Calculated properties

## Mn$_3$O$_4$ [I4$_1$/a, #88]
r2SCAN+U results
minimum manganese–oxygen bond distance d$_{min}$: 1.94 Å